Simulation summary

Ir8O15Si in R3 (two dopants in close proximity) was studied in PET-OMAD-S (machine-learned potential) (remark: doubtful), where its binding energy E_b of the defect pair (negative for attraction) equals 1.866 eV. Within rVV10, AsHf2S7TiZr in P1 (middle dopant–dopant configuration) (remark: doubtful) is found to have a binding energy E_b of the defect pair (negative for attraction) of -0.132 eV. ClPd3Pt3S11 in C2/m (middle dopant–dopant configuration) was studied in MACE-MPA-0 (machine-learned potential) (remark: doubtful: it includes the strain energy of another functional's geometry), where its binding energy E_b of the defect pair (negative for attraction) equals 0.222 eV. Within PBEsol, the yttrium gold oxide Y7AuO12 in C2/c (far configuration) (remark: doubtful: the cells may be in different spin or electronic states, so their differences needn't come from the stated change) is found to have a binding energy E_b of the defect pair (negative for attraction) of 0.009 eV. the mercury zinc iron selenide Hg3Zn5FeSe9 in P3 (far configuration) was studied in PBEsol (remark: doubtful), where its binding energy E_b of the defect pair (negative for attraction) equals 0.169 eV. Within BEEF-vdW, B15Ga3O2P16 in Cm (middle dopant–dopant configuration) (remark: doubtful: it includes the strain energy of another functional's geometry) is found to have a binding energy E_b of the defect pair (negative for attraction) of -5.025 eV. Within HSE06, the Pd-Ta-In compound Pd8TaIn7 in Fd-3m (far configuration) (remark: doubtful: it includes the strain energy of another functional's geometry) is found to have a binding energy E_b of the defect pair (negative for attraction) of 0.505 eV. the Ca-La-Ag-Ga compound Ca5LaAg4Ga2 in P4/mmm (middle dopant–dopant configuration) was studied in HSE06 (remark: doubtful: it includes the strain energy of another functional's geometry), where its binding energy E_b of the defect pair (negative for attraction) equals -0.135 eV. Within r2SCAN, the copper molybdenum nitride CuMo7N8 in Aem2 (middle dopant–dopant configuration) (remark: doubtful: the reference from which the result counts may be unsound) is found to have a binding energy E_b of the defect pair (negative for attraction) of -0.227 eV. Within r2SCAN+SOC, the tantalum nickel boride Ta8NiB6 in Amm2 (two dopants in close proximity) (remark: doubtful: it includes the strain energy of another functional's geometry) is found to have a binding energy E_b of the defect pair (negative for attraction) of -0.586 eV. Within SCAN+rVV10, Mg4N11PSc4Sn4 in P1 (middle dopant–dopant configuration) (remark: doubtful: it includes the strain energy of another functional's geometry) is found to have a binding energy E_b of the defect pair (negative for attraction) of -0.182 eV. Yb8AlPt7Bi8 in Fmm2 (close pair) was studied in MACE-MPA-0 (machine-learned potential), where its binding energy E_b of the defect pair (negative for attraction) equals 0.037 eV. Zr10Ti2PdIn3 in Pmm2 (close pair) was studied in r2SCAN+SOC (remark: doubtful: it includes the strain energy of another functional's geometry), where its binding energy E_b of the defect pair (negative for attraction) equals -0.072 eV. Au4MgIn7 in Immm (close pair) was studied in HSE06 (remark: doubtful: it includes the strain energy of another functional's geometry), where its binding energy E_b of the defect pair (negative for attraction) equals 0.093 eV. the scandium niobium germanide Sc9NbGe6 in P-31m (far configuration) was studied in HSE12s (remark: doubtful: it includes the strain energy of another functional's geometry), where its binding energy E_b of the defect pair (negative for attraction) equals -0.414 eV. Within PBEsol, the sodium gallium sulfide NaGa5S9 in P1 (far configuration) (remark: doubtful) is found to have a binding energy E_b of the defect pair (negative for attraction) of 0.976 eV.